Calculated properties

Formula  Symmetry  Method  Energy relative to the R-3m (form 1) structure [meV/atom]
graphite (C)  #194  GFN1-xTB (tight binding)  2.57